At the DD-PBE0 on HSE06 geometries level, Y replacing Al adjacent to the Al vacancy (YAl–VAl) in wurtzite AlN (charge -1, spin 1, about Cs symmetry, nucleus: Al with 4 N at 1.86 to 1.89 Å, 1.86 Å from the atom with the most spin, mean of 2 alike) (remark: the isotropic part lacks core polarization) shows an a<sub>iso</sub>(²⁷Al) of -14.0 MHz and a ²⁷Al anisotropic hyperfine constant b (A∥ = a + 2b) of 0.44 MHz.